We ran DFT (r2SCAN) on vacancy-mediated Re diffusion in Al1 Ru1 (Pm-3m) (Al-site substitutional–vacancy pair, vacancy also on the Al site) and found that its Bader charge of Re (at the transition state) is 0.36 e, its magnetic moment of Re (at the transition state) is 0 μB, its relaxation volume (at the transition state) is 3.6 Å³ and its shortest Re-Ru distance (at the transition state) is 2.32 Å.

We ran DFT (r2SCAN) on Re on Nb's site in Nb4N3 (I4/mmm) (the lowest of the inequivalent sites) and found that its Bader charge of Re is 0.49 e, its magnetic moment of Re is 0 μB, its relaxation volume is -2.7 Å³ and its shortest Re-N distance is 2.11 Å.

When vacancy-mediated Re diffusion in Al1 Rh1 (Pm-3m) (Al-site substitutional–vacancy pair, vacancy also on the Al site) is calculated with DFT (r2SCAN), the Bader charge of Re (in the lowest state) is 0.22 e, the magnetic moment of Re (in the lowest state) is 1.55 μB, the relaxation volume (in the lowest state) is -1.0 Å³, the shortest Re-Rh distance (in the lowest state) is 2.59 Å and the shortest Re-Al distance (in the lowest state) is 2.95 Å.